First-principles data

## W2N (fcc metal with ordered N in half of its octahedral holes)(001) / fcc Rh(111) junction, stack given from the bottom upwards, 5:15 matched surface cells, coherency strain up to 1.5%, azimuthal misorientation 4° between successive crystals' close-packed rows
DFT-r2SCAN results
remark: an idealized interface
net Bader charge per area of the lower W2N: 3.6 e/nm²
net Bader charge per area of the upper Rh: -3.6 e/nm²